compound  space group  case  functional  remark  E_f [eV]
S8 Ta2 V1 W1  Imm2  neutral S vacancy (site 2 of 4), supercell size: 24 atoms, reference: pure elements  OFR2  doubtful: it includes the strain energy of another functional's geometry  3.18
Ag1 Pd2 Sc2  P4/mbm  neutral Sc on the Ag site, supercell size: 30 atoms, reference: pure elements  hybrid DFT (HSE06)  doubtful: it includes the strain energy of another functional's geometry  -0.36